First-principles data

We ran r²SCAN on LiPt3Al5Sn (P3m1) and found that its top edge of the filled d states is -2.72 eV. When the Mg-Cu-Ga compound MgCuGa (Pnma) is calculated with r²SCAN, the top edge of the filled d states is -2.87 eV. When the Ca-Pt-Sn compound CaPtSn (Pnma) is calculated with r²SCAN, the top edge of the filled d states is -2.02 eV. We ran r²SCAN on BaPd2As2 (P4/mmm) and found that its top edge of the filled d states is -1.03 eV.